crystal, symmetry, theory, remark, ΔE_mix vs. I-42m RbTl2NbSe4 and I-42m RbTl2TaSe4 [meV/atom]
Rb2Tl4TaNbSe8, "P-42m, No. 111", DFT-HSE06, doubtful: it includes the strain energy of another functional's geometry, 0.005